DFT-LDA predicts that Cd2ZnS2Se [I-4m2] (+0.5% equibiaxial strain in (001)) has a theoretical lowest direct bandgap of 1.098 eV.

DFT-LDA predicts that Ge3Si3N8 [Imm2] (+1.5% biaxial strain in the (001) plane) has a hole effective mass (harmonic mean over directions) of 0.747 m₀, an E_strain of 6.205 meV/atom and an average of the two in-plane principal stresses (tension taken as positive) of 7.254 GPa.

PET-MAD-S 1.6 (machine-learned potential) gives SnC [P63mc] an atomic volume of 16 Å3/atom.

DFT (r2SCAN) predicts that LiAu2Sb2 [I4/mmm] has an atomic volume of 25 Å3/atom.

DFT (PBE) predicts that AsNbSe4 [Cmmm] has a ρ_calc of 5.322 g/cm3, a mean nearest-neighbor separation of 2.593 Å, a cell parameter a of 8.920 Å, a unit-cell parameter b of 9.110 Å, a c of 3.714 Å and a mean bond length between the As site and its 6 nearest neighbours of 2.678 Å.

PET-OMAD-S (machine-learned potential) predicts that In3GaN4 [P6_3mc] has an atomic volume of 14 Å3/atom.

MACE-MPA-0 (machine-learned potential) predicts that Sr2RuNbO6 [I4/m] has an atomic volume of 13 Å3/atom.

DFT (PBEsol) gives Zr2Si [I4/mcm] a near-Fermi-level density of states (DOS, window half-width ≈ 0.2 eV) of 0.505 states/eV per atom, a ħω_p (directional average) of 3.524 eV, an intraband plasma frequency ωp (E ∥ ab) of 2.862 eV, a c-axis Drude plasma frequency of 4.568 eV, a (ρλ)_avg over directions of 18.93 10⁻¹⁶ Ω m² and an in-plane ρλ product of 25.91 10⁻¹⁶ Ω m².

LAK gives HLuO2 [Pa-3] an atomic volume of 10 Å3/atom.

hybrid DFT (HSE06) gives a 2D slab of MgZnAsCl (isotropic in-plane strain of -0.5%) (remark: doubtful) an ionization potential of 5.1 eV.

hybrid DFT (HSE06) predicts that Sc2InAlO6 [P-6m2] (at 16 gigapascals) has a theoretical lowest direct bandgap of 5.058 eV.

GFN1-xTB (tight binding) gives Bi3Te2Se [P3m1] (-1.6% equibiaxial strain in (0001)) an E_strain of 2.647 meV/atom and an average of the two in-plane principal stresses (tension taken as positive) of -0.886 GPa.

MACE-MPA-0 (machine-learned potential) gives Al6P3As2Sb [C2] an atomic volume of 23 Å3/atom.

DFT (PBE) predicts that TaRu3 [Pm-3m] has a near-Fermi-level density of states (DOS, window half-width ≈ 0.2 eV) of 1.150 states/eV per atom, an average band velocity magnitude at EF of 4.696 10⁵ m/s, a Hill shear modulus of 130.5 GPa, a VRH-averaged elastic modulus E of 338.6 GPa, a stiffness matrix element C11 of 393.8 GPa and a stiffness matrix element C12 of 221.6 GPa.

PBE0@PBE predicts that In2PBr [R3m] has a theoretical lowest direct bandgap of 2.397 eV.

PET-OMAD-S (machine-learned potential) gives NiAs-type MoN [P63/mmc] (-4.5% uniaxial strain along [1-100]) an E_strain of 30.04 meV/atom and a uniaxial stress (tension positive) of -22.11 GPa.